First-principles data

[SevenNet-0 (machine-learned potential)] Pt in Fm-3m, Fe substituting for Pt, 1 in 27: energy of substitution = -0.09 eV
[PET-MAD-S 1.6 (machine-learned potential)] Hf2TiN in Immm: bulk elastic modulus = 145 GPa
[r²SCAN+rVV10] Co2VSiGe in Cmcm: DOS within ~0.4 eV of E_F = 0.837 states/eV per atom, spin polarisation near the Fermi level = 6.94 %, max. atomic spin moment m_s = 2.079 Bohr magnetons
[HSE06] CdHgTe2 in Fdd2: V/N = 35.4 Å³ per atom
[GGA-PBEsol] La4BiAs2Te in P2/m: DOS within ~0.4 eV of E_F = 0.336 states/eV per atom
[HSE06] SrMg2As2 in P-3m1, (10-11)-oriented surface, slab thickness = 10.1 Å: average nearest-neighbour interatomic distance = 2.741 Å, film thickness (nucleus to nucleus) = 8.139 Å, minimum interatomic distance = 2.588 Å
[r²SCAN] Ba2HfOS3 in Immm, (010)-oriented surface, slab thickness = 12.4 Å: electron affinity (EA) = 2.64 eV
[GGA-PBEsol] Y9Al3S2O in P-3m1: heat of formation = -1.04 eV atom⁻¹
[r²SCAN] BaMgY2O5 in Immm, (100)-oriented surface, slab thickness = 7.5 Å: surface energy σ = 1.30 J/m^2
[r²SCAN] Sc3Cu2Ga9 in Immm, neutral copper monovacancy, 42-atom supercell, referenced to the pure elements: E_f = 0.46 eV
[revTPSS] TiAl2 in P63/mmc: DOS within ~0.4 eV of E_F = 0.492 states/eV per atom
[WC] Ti3W4 in R-3m, (0001)-oriented surface, slab thickness = 12.7 Å: WF = 4.16 eV
[v2-sregTM] Hf2PtAu, (001) film, about 13 Å thick (on the ordered crystal's own axes), with Zr for the outermost Hf: WF = 3.08 eV
[BLYP] Nb4VRu in P4/mmm: theoretical bandgap energy = 0.00 eV
[OFR2] MoRhPt in I4mm, neutral rhodium on the platinum site, 27-atom supercell, referenced to the pure elements (remark: doubtful: it includes the strain energy of another functional's geometry): E_f = 0.26 eV
[r²SCAN] Pt5Pd4 in Immm, (010)-oriented surface, slab thickness = 16.5 Å: surface energy σ = 2.08 J/m^2